Calculated properties

| compound | space group | case | functional | result |
|---|---|---|---|---|
| InGa4As2Sb3 | I-4m2 | - | MACE-MPA-0 (machine-learned potential) | formation enthalpy -0.2 eV per atom |
| Sr2AgCu3P4 | C222 | Ni substituting for Cu (5-fold site), 1 out of 9 | MACE-MPA-0 (machine-learned potential) | substitutional energy -0.8 eV |
| Ti4AuZn | P4/mmm | Zr substituting for Ti (next to 8 Ti and 4 Zn), 1 out of 16 | r²SCAN | substitutional energy 0.1 eV |
| Pt2S2SeTe | P2/m | - | r²SCAN | average DOS within approximately ±0.4 eV of the Fermi level 0.187 states/eV per atom |